At the r2SCAN level, Er6Mn23 [Fm-3m] shows a net moment without 4f moments of 34.83 μB per formula unit, a magnetisation without 4f moments of 0.80 T and a spin polarisation at Fermi level percent without 4f moments of 77.
At the r2SCAN+U level, TmCrTeO6 [P-31c] shows a net moment without 4f moments of 0.00 μB per formula unit.